Calculated properties

transition-state theory on r2SCAN+rVV10 with PBEsol's prefactor predicts that a lone copper adatom at a B step on Cu(111) whose edge has titanium in every second site (remark: this method missed its lab check on barriers; the slab's magnetism may be an artefact; the added element's arrangement is assumed; only a scale, as the barrier is under 3 kT) has a rate constant k(25 °C) per path for terrace hops of 2.8e+11 s⁻¹, a rate constant k(100 °C) per path for terrace hops of 4.2e+11 s⁻¹, a rate constant k(250 °C) per path for terrace hops of 6.6e+11 s⁻¹ and a rate constant k(400 °C) per path for terrace hops of 8.5e+11 s⁻¹.

transition-state theory on RPBE with PBEsol's prefactor gives a single Rh adatom at a B step (with a triangular microfacet), with Ni in every second site of its edge, of Rh(111) (remark: the same calculation in r2SCAN+rVV10 missed its lab check on barriers; the program warned about an electronic state; functionals disagree on its spin; the slab's magnetism may be an artefact; the added element's arrangement is assumed) a rate constant k(25 °C) per path for terrace hops of 2.3e+09 s⁻¹, a rate constant k(100 °C) per path for terrace hops of 9.2e+09 s⁻¹, a rate constant k(250 °C) per path for terrace hops of 4.5e+10 s⁻¹ and a rate constant k(400 °C) per path for terrace hops of 1.1e+11 s⁻¹.